Computed values

- Cs₅CuBi₂ (10-10) surface (R-3m), 5.6-Å-thick slab: DFT (r2SCAN) work function φ 1.6 eV
- Sc₅Ru₄Au (1 1 0) surface (P4/mmm), 4.5-Å-thick slab: r²SCAN+SOC work function φ 3.4 eV
- EuAuAs (11-20) surface (P6₃/mmc), 4.4-Å-thick slab: DFT (PBEsol) work function φ 3.7 eV
- Y2ScIn2 (P4/mbm), (100) surface, 7.8 Å film: DFT (r2SCAN) work function φ 3.4 eV